Computed values

1. gas-phase reaction Hf(CH3)2Cp2 + cyclo[OSiH2OSiH2OSiH2] → Hf(OSiH2OSiH2OSiH2(cyclo[CHCHCHCHCH]))(CH3)2Cp, second reactant: a molecular model of a siloxane ring of three Si; surface modeled: silica: r2SCAN-D4//ωB97X-D3(BJ) (remark: not checked against measurements) enthalpy of reaction at 298 K 39.6 kJ/mol